DFT results

Q: What does HSE06 on r2SCAN geometries give for an O atom (bonded to 3 In and 1 Zn at 2.05 to 2.22 Å) in amorphous InGaZnO4 (cooled at 270 K/ps) (defect-free, quenched sample 4) (remark: such values missed their lab check; a learned potential made the glass)?
A: The C_Q(¹⁷O) is 1.73 MHz.